Q: What does r²SCAN give for MgMnSbO6 (P-31c, no. 163)?
A: The Curie temperature is 298 K, the mean field temperature is 362 K, the Curie Weiss temperature is 362 K, the magnon bandwidth is 122 meV, the spin wave stiffness is 490 meV Å² and the exchange stiffness is 4.1 pJ/m.

Q: What does r²SCAN give for Y4SiSb2 (I-42d, no. 122)?
A: The Curie temperature is 240 K, the mean field temperature is 336 K and the Curie Weiss temperature is 336 K.

Task: estimate the r²SCAN result for 6H-perovskite Ba3TiIr2O9.
Answer: Curie temperature 124 K, spin wave stiffness 199 meV Å² and exchange stiffness 0.79 pJ/m